We ran MS-B86bl on a neutral Y monovacancy (V_Y) in B4Ir4RhY2 in Fmmm (33-atom cell, from the pure elements) (remark: doubtful: it includes the strain energy of another functional's geometry) and found that its formation energy is 3.4 eV.

We ran PET-MAD-S 1.6 (machine-learned potential) on a neutral F interstitial defect (F_i) in MoSe4W in P-6m2 (24-atom cell, from the pure elements) (remark: doubtful: it includes the strain energy of another functional's geometry) and found that its formation energy is -0.3 eV.

When a neutral He interstitial defect (He_i) in GeIn2O6Zn in R3 (40-atom cell, from the pure elements) is calculated with r2SCAN+D3(BJ)+SOC (remark: doubtful: it includes the strain energy of another functional's geometry), the formation energy is 1.3 eV.

We ran vdW-DF2 on a neutral Pu monovacancy (V_Pu) in PuRh3 in Pm-3m (32-atom cell, Pu-rich) (remark: doubtful: it includes the strain energy of another functional's geometry) and found that its formation energy is -8.8 eV.

We ran OFR2 on a neutral Ge-on-N antisite (Ge_N) (next to 3 Ge and 1 Si) in Ge4N8SiSn in F-43m (28-atom cell, from the pure elements) (remark: doubtful: it includes the strain energy of another functional's geometry) and found that its formation energy is 5.8 eV.

We ran r²SCAN on a neutral H interstitial defect (H_i) in CNbSnV in P-3m1 (32-atom cell, from the pure elements) and found that its formation energy is 0.8 eV.

When a neutral Sc-on-Hf antisite (Sc_Hf) (site 1 of 3) in Hf5N6Sc in C2/m (36-atom cell, from the pure elements) is calculated with HSE (remark: doubtful: it includes the strain energy of another functional's geometry), the formation energy is -1.0 eV.

We ran HSE on a neutral Ga monovacancy (V_Ga) (site 1 of 2) in Al3As7Ga4 in R3 (56-atom cell, from the pure elements) (remark: doubtful: it includes the strain energy of another functional's geometry) and found that its formation energy is 4.7 eV.

When a neutral Te vacancy in Ti6PtTe2 in P-62m (27-atom cell, from the pure elements) is calculated with GGA-PBEsol, the formation energy is 4.0 eV.

We ran r2SCAN+D3(BJ) on a neutral F monovacancy (V_F) in ClCsF2 in Pnnm (32-atom cell, from the pure elements) and found that its formation energy is 2.2 eV.

We ran GGA-PBEsol on a neutral S monovacancy (V_S) (site 1 of 2) in As2BiS3Y6 in P-1 (36-atom cell, from the pure elements) and found that its formation energy is 4.5 eV.

When a neutral Ru vacancy in Mo3Ru2Ni in P-6m2 (54-atom cell, from the pure elements) is calculated with GGA-PBEsol, the formation energy is 3.0 eV.